First-principles data

IGZO in #10, O self-interstitial (O_i), Ga and Zn ordered in rows, charge -2, atom: Ga with 5 O at 1.87 to 1.98 Å, 1.9 Å from the defect / PBEsol ΔSCF on r2SCAN geometries (remark: such values missed their lab check, which had only other elements) / Ga 2p XPS chemical shift relative to the defect-free host: -1.02 eV
am-Ga2O3, Ga atom (neighbours O at 1.86, 1.88, 2.04 and 2.16 Å; H at 1.64 Å; nearest metal Ga at 3.08 Å; 1.64 Å from the defect) at an O vacancy holding two H (charge +2; as one H on metal and a hydroxyl; the missing O was bonded to 3 Ga; nearest metals Ga at 1.8 Å, Ga at 1.8 Å, Ga at 2.6 Å, Ga at 3.1 Å and Ga at 3.5 Å) / r2SCAN ΔSCF (remark: not checked against measurements; a learned potential made the glass; without the cell's charged background, about 0.2 eV higher per unit of positive charge) / core-electron binding energy shift ΔCEBE of Ga 2p from the Ga mean in the defect-free film: 0.61 eV